formula	case	method	remark	result
initially bare Si(100), with buckled dimers (p(2×2)), after adding 13.5 Cl per nm²	one impact of a neutral 25 eV Ar atom, incident along the normal, on a line that passes 1.76 Å from Cl 2.7 Å below the top and 1.50 Å from Si 7.7 Å below the top, slab at 0 K, depths below the host's highest atom, negative above it	r2SCAN molecular dynamics	one trajectory, not a mean	kinetic energy of the slab (at 1.2 fs) 0.00 eV; kinetic energy of the slab (at 7.1 fs) 0.00 eV; kinetic energy of the slab (at 13 fs) 0.00 eV; kinetic energy of the slab (at 19.1 fs) 0.05 eV; kinetic energy of the slab (at 25.3 fs) 0.36 eV; kinetic energy of the slab (at 31.7 fs) 1.02 eV
non-crystalline SiO₂ having 1.4 free OH groups per nm² of surface	one impact of a neutral 5 eV F atom, incident along the normal, on a line that passes 0.34 Å from O 0.6 Å below the top and 1.46 Å from Si 1.2 Å below the top, slab at 0 K, depths below the host's highest atom, negative above it	r2SCAN molecular dynamics	the total energy wasn't well conserved; one trajectory, not a mean; a learned potential made the glass	kinetic energy of the slab (at 87.7 fs) 3.20 eV; kinetic energy of the slab (at 120.3 fs) 2.86 eV; kinetic energy of the slab (at 160.6 fs) 3.18 eV; kinetic energy of the slab (at 199.6 fs) 2.96 eV